{"compound": "IrNiSi₂", "space_group": "Pmn2₁", "method": "PET-OMat-S (machine-learned potential)", "formation enthalpy [eV atom⁻¹]": -0.6}
{"compound": "NbAs2", "space_group": "C2/m", "method": "revPBE", "remark": "doubtful: it includes the strain energy of another functional's geometry", "formation enthalpy [eV atom⁻¹]": -0.4}
{"compound": "ordered InTe₀.₂₅Se₀.₂₅S₀.₅", "space_group": "Pm", "method": "rev-vdW-DF2", "formation enthalpy [eV atom⁻¹]": -0.5}
{"compound": "ZnHfO3", "space_group": "R3c", "method": "DFT-PBEsol", "formation enthalpy [eV atom⁻¹]": -2.6}
{"compound": "ordered Hf₀.₇₅Ti₀.₂₅O₂", "space_group": "C222", "method": "LAK", "remark": "doubtful: it includes the strain energy of another functional's geometry", "formation enthalpy [eV atom⁻¹]": -3.8}
{"compound": "ordered MgS₀.₈Te₀.₂", "space_group": "R3̄m", "method": "DFT-PBEsol", "formation enthalpy [eV atom⁻¹]": -1.3}
{"compound": "ScNbSi2", "space_group": "Pmn21", "method": "DFT-PBE", "remark": "doubtful: it includes the strain energy of another functional's geometry", "formation enthalpy [eV atom⁻¹]": -0.7}
{"compound": "InGa2N3", "space_group": "Imm2", "method": "rev-vdW-DF2", "remark": "doubtful: it includes the strain energy of another functional's geometry", "formation enthalpy [eV atom⁻¹]": -0.4}
{"compound": "Sn₂GeSe₆", "space_group": "C2/m", "system": "2D form, number of layers: 1", "method": "rev-vdW-DF2", "formation enthalpy [eV atom⁻¹]": -0.2}
{"compound": "M'-LuTaO4", "space_group": "P2/c", "method": "DFT-PBE", "remark": "doubtful: it includes the strain energy of another functional's geometry", "formation enthalpy [eV atom⁻¹]": -3.3}
{"compound": "InBiSbAsSeTe₅", "space_group": "Pm", "method": "PBE+D3(BJ)", "formation enthalpy [eV atom⁻¹]": -0.2}
{"compound": "ordered GaSe₀.₈₇₅S₀.₁₂₅", "space_group": "P3m1", "method": "vdW-DF-cx", "remark": "doubtful: it includes the strain energy of another functional's geometry", "formation enthalpy [eV atom⁻¹]": -0.6}
{"compound": "ordered In₀.₅Ga₀.₅Se", "space_group": "P6₃mc", "method": "optB88-vdW", "remark": "doubtful: it includes the strain energy of another functional's geometry", "formation enthalpy [eV atom⁻¹]": -0.5}
{"compound": "Al₃AsSb₂", "space_group": "P3m1", "method": "LAK", "remark": "doubtful: it includes the strain energy of another functional's geometry", "formation enthalpy [eV atom⁻¹]": -0.3}
{"compound": "ε-GaTe", "method": "PBEsol+D3", "remark": "doubtful: it includes the strain energy of another functional's geometry", "formation enthalpy [eV atom⁻¹]": -0.3, "experiment": "GaTe (C2/m): formation enthalpy = -78.8 kJ/mol (298 K, calorimetry)"}
{"compound": "Bi₃TeSe₂", "space_group": "P3m1", "method": "MACE-MPA-0+D3(BJ) (machine-learned potential)", "formation enthalpy [eV atom⁻¹]": -0.3}
{"compound": "vacancy-ordered double perovskite Cs₂HfCl₆", "method": "optB88-vdW", "remark": "doubtful: it includes the strain energy of another functional's geometry", "formation enthalpy [eV atom⁻¹]": -2.3}
{"compound": "SnSi₂CGe₂", "space_group": "Imm2", "method": "PET-MAD-S 1.6 (machine-learned potential)", "formation enthalpy [eV atom⁻¹]": 0.2}
{"compound": "ordered Sb₂Se₁.₅Te₁.₅", "space_group": "C2/m", "method": "DFT (LDA)", "remark": "doubtful: it includes the strain energy of another functional's geometry", "formation enthalpy [eV atom⁻¹]": -0.2}
{"compound": "Ni2Pd2Pt2Si3", "space_group": "Amm2", "method": "SevenNet-l3i5 (machine-learned potential)", "remark": "doubtful: it relaxed to a cell whose proportions differ from the given one's by over 8%", "formation enthalpy [eV atom⁻¹]": -0.6}
{"compound": "ordered W₀.₅Mo₀.₅GeSi", "space_group": "P4mm", "method": "DFT-PBEsol", "formation enthalpy [eV atom⁻¹]": -0.3}
{"compound": "Si2CGe", "space_group": "Pmn21", "method": "DFT-PBE", "remark": "doubtful: it includes the strain energy of another functional's geometry", "formation enthalpy [eV atom⁻¹]": 0.2}
{"compound": "HfTi₂VO₈", "space_group": "Cm", "method": "WC", "remark": "doubtful: it includes the strain energy of another functional's geometry", "formation enthalpy [eV atom⁻¹]": -3.0}
{"compound": "WMo₂S₆", "system": "2D form", "method": "PET-OMat-S (machine-learned potential)", "formation enthalpy [eV atom⁻¹]": -0.9}